Calculated properties

We ran PET-OMat-S (machine-learned potential) on Ag2InSb (P4/mmm, tetragonal) and found that its Voigt–Reuss–Hill shear modulus is 6.84 GPa, its VRH-averaged elastic modulus E is 19.75 GPa, its elastic modulus C11 is 67.65 GPa, its elastic modulus C12 is 51.05 GPa, its elastic modulus C13 is 51.89 GPa and its elastic modulus C33 is 82.86 GPa.
We ran MACE-MPA-0 (machine-learned potential) on In3O6Sc (R3, rhombohedral) and found that its Voigt–Reuss–Hill shear modulus is 64.80 GPa, its VRH-averaged elastic modulus E is 170.8 GPa, its elastic modulus C11 is 265.7 GPa, its elastic modulus C12 is 134.2 GPa, its elastic modulus C13 is 103.5 GPa and its elastic modulus C33 is 210.2 GPa.
We ran PET-OMat-S (machine-learned potential) on calcite-type AlBO3 and found that its Voigt–Reuss–Hill shear modulus is 125.7 GPa, its VRH-averaged elastic modulus E is 311.7 GPa, its elastic modulus C11 is 471.4 GPa, its elastic modulus C12 is 139.3 GPa, its elastic modulus C13 is 86.00 GPa and its elastic modulus C33 is 294.1 GPa.
We ran LDA on AlGa3P4 (P-4m2, tetragonal) and found that its Voigt–Reuss–Hill shear modulus is 54.38 GPa, its VRH-averaged elastic modulus E is 135.7 GPa, its elastic modulus C11 is 172.5 GPa, its elastic modulus C12 is 32.89 GPa and its elastic modulus C13 is 64.37 GPa.